GdPdSb, film with its surfaces parallel to the (101̄0) planes, with a thickness of about 8 Å by r²SCAN → net magnetization 2.34 μB/atom